We ran rev-vdW-DF2//r²SCAN+rVV10 on the reaction N-H* + HfCl4 → N-HfCl3* + HCl (first ligand exchange) on Si(100)-(2×1) with each dimer carrying NH₂ on one atom and H on the other, NH₂ always on the same side of the row (1.18 nm² cell) (remark: not checked against measurements) and found that its adsorption energy before reaction (negative if bound) is -1.58 eV, its reaction energy (from the separated reactants to the separated products) is 0.47 eV, its reaction energy (from the separated reactants to the separated products, at the best site found) is 0.01 eV, its reaction energy (from the separated reactants to the adsorbed products, before desorption) is -0.65 eV and its desorption energy of the gaseous product is 1.12 eV.
We ran rev-vdW-DF2//r²SCAN+rVV10 on the reaction O-MoCl4* + AlMe3 → O-MoMeCl3* + AlMe2Cl (ligand swap with a co-reactant; following O-H* + MoCl5 → O-MoCl4* + HCl; the grafted Mo is bonded to one O of the surface) on α-cristobalite SiO2(101) with 4.9 single silanols per nm² (1.63 nm² cell) (remark: not checked against measurements) and found that its adsorption energy before reaction (negative if bound) is -0.74 eV, its reaction energy (from the separated reactants to the separated products) is -0.67 eV, its reaction energy (from the separated reactants to the adsorbed products, before desorption) is -0.83 eV and its desorption energy of the gaseous product is 0.16 eV.